DFT results

Q: What does r²SCAN+rVV10 give for monoclinic Ag2CdSnSe2S2 (001) in No. 5 (remark: on (001), with the saddle 0.78 eV below the gas)?
A: The H2S dissociation barrier starting from the gas-phase molecule at the DFT level used is 0.00 eV.